At the B3LYP-D4/C-PCM level, TS-1 of the aqueous Si–N bond cleavage of Si(OH)F2–NHSiH3 (cluster representing Si3N4) by HF2⁻ with NH4⁺ (3 further explicit waters, etchant at 1 mol/L, its parts already together, associative path; at this point: Si-F forms) shows a Si-N distance (bond to the leaving group) of 1.696 Å, a magnitude of the imaginary frequency of 165 cm-1, a Si-F distance (forming bond) of 2.280 Å and an angle between the forming bond and the bond to the leaving group of 79 degrees.